We ran DFT-r2SCAN on Fe1 Rh3 (Cmmm) and found that its formation energy from the elements is -0.1 eV/atom. We ran DFT-HSE06 on Al1 Ba1 Ge1 H1 (P3m1) and found that its computed direct band gap is 1.67 eV, its mass per unit volume is 4.62 g/cm3 and its energy relative to the most stable decomposition products is -89 meV atom⁻¹. We ran r2SCAN, for the best-conducting or the mean polarisation on Ca1 Ga2 Si2 Y1 (P-6m2) (remark: above a zero of ε1 at 0.86 eV that is too damped to count) and found that its lowest plasmon resonance energy (max-conductivity or avg. polarization) is 14.53 eV. When Cd2 La1 Lu1 (Fm-3m) is calculated with DFT-r2SCAN, the magnetization M is 0.0 μB per atom. When CuSe (copper monoselenide) (F-43m) is calculated with DFT-PBEsol, the computed energy gap is 0.0 eV. We ran r2SCAN+rVV10 on Cs2BeMnCl6 (Fm-3m) and found that its mass per unit volume is 3.79 g/cm3, its energy relative to the most stable decomposition products is 165 meV atom⁻¹ and its cohesive energy (E_coh) is 3.55 eV/atom. When AlTh2SiN5 (Ima2) is calculated with DFT-r2SCAN, the mass per unit volume is 8.69 g/cm3, the energy relative to the most stable decomposition products is 11 meV atom⁻¹ and the cohesive energy (E_coh) is 6.54 eV/atom. We ran DFT-PBEsol on Ca2 Pd1 (I4/mmm) and found that its V/N is 27 Å3/atom. We ran DFT-PBE on Cu1 Sc1 Te2 (P63mc) and found that its hole effective mass in the heaviest direction is 0.71 mₑ, its m*_DOS,h is 1.21 mₑ, its energy separation to the next band at the valence band maximum is 0.03 eV, its minimum VB1–VB2 splitting over states near the VBM is 0.00 eV and its N_v*K* (electrons) is 6.1. When H1 Na3 Se2 (R3c) is calculated with DFT-r2SCAN, the magnetization M is 0.0 μB per atom. When Hf2 P1 S1 (P-6m2) is calculated with DFT-PBEsol, the ω_log is 18.7 meV, the clean-limit London penetration depth is 62 nm, the ξ_clean is 363 nm, the superconducting gap anisotropy on the Fermi surface is 50 % and the λ⟨ω²⟩ is 279 meV². We ran DFT-r2SCAN on InAsF6 (R-3) and found that its mass per unit volume is 4.17 g/cm3, its energy relative to the most stable decomposition products is 279 meV atom⁻¹ and its cohesive energy (E_coh) is 3.58 eV/atom.